## LiSrAl₃N₄ (strontium lithium nitridoaluminate) [P-1]
r2SCAN results
formation energy: -1.37 eV/atom

## LaZnPO [P4/nmm]
Boltzmann equation in PBEsol results
mean lattice thermal conductivity at 300 K by the Boltzmann equation in PBEsol: 8.24 W/(m K)

## LiScF4 [I4/mcm]
HSE06 results
calculated band gap: 8.45 eV

## wurtzite lithium chloride
r2SCAN+rVV10 results
net magnetic moment: 0.00 μB/atom

## YTe₂ [P4/nmm]
vdW-DF-cx results
density: 6.72 g/cm³
energy above competing phases: 10 meV/atom
states at Fermi level: 0.19 per eV per atom

## SbBr2 [I4/mcm]
r2SCAN+rVV10 results
width of the clear window above the lowest plasmon: 0.00 eV
width of the hyperbolic range of photon energy: 1.83 eV
chroma C*: 9
lightness L*: 69
redness a*: 8
yellowness b*: 5

## Ba2SnBrF5 [P4mm]
r2SCAN results
formation energy: -3.37 eV/atom

## RbAuSe₂O₈ [C2/m]
r2SCAN+rVV10 results
largest Brillouin figure n⁷p²/ρv: 363.5 10⁻⁹ m² s/kg
change of the mean refractive index with pressure: 22.77 10⁻³ per GPa
largest stress-optic coefficient: 18.44 per TPa
largest acousto-optic figure of merit for longitudinal sound: 29.7 10⁻¹⁵ s³/kg

## BeMgBr₄ [C2/m]
HSE06 results
calculated least direct gap: 5.46 eV

## KGe₅As₅P₂ [Pmc2₁]
r2SCAN results
electronic permittivity: 7.73

## VBr₂ (vanadium(II) bromide) [P-3m1]
r2SCAN+U+rVV10 results
density-of-states mass of the electrons: 6.05 mₑ
electrons' least distance to the next band, among the states near their edge: 0.01 eV
electron mass in the lightest direction: 2.98 mₑ
electron mass in the heaviest direction: 4.08 mₑ
electrons' distance to the next band at their edge: 0.06 eV
density-of-states mass of the holes: 6.53 mₑ

## TcKO₃ [Pm-3m]
r2SCAN results
width of the clear window above the lowest plasmon: 0.31 eV
width of the hyperbolic range of photon energy: 0.00 eV
chroma C*: 55
lightness L*: 60
redness a*: 46
yellowness b*: 30